Computed values

At the PBEsol on HSE06 geometries level, Os on Zr's site in monoclinic ZrO2 (P21/c) (charge -1, spin 1/2, about C1 symmetry, nucleus: Zr with 7 O at 2.06 to 2.26 Å, 3.19 Å from the atom with the most spin) (remark: not checked against measurements) shows a ⁹¹Zr quadrupole coupling constant CQ of -19.4 MHz.

At the r2SCAN on HSE06 geometries level, a F substitutional on O next to a La substitutional on Hf (F_O–La_Hf) in ordered Hf₀.₅Zr₀.₅O₂ (No. 7) (polar orthorhombic phase, Hf and Zr in alternate (001) planes, charge +1, spin 1/2, on the O site with 1 Hf and 2 Zr at a mean 2.11 Å, about C1 symmetry, nucleus: Zr with 7 O at 2.02 to 2.29 Å, 4.02 Å from the atom with the most spin) (remark: a lower, rearranged state exists) shows a ⁹¹Zr quadrupole coupling constant CQ of 23.4 MHz and a spin density integrated over the atom's Voronoi cell of 0.007 electrons.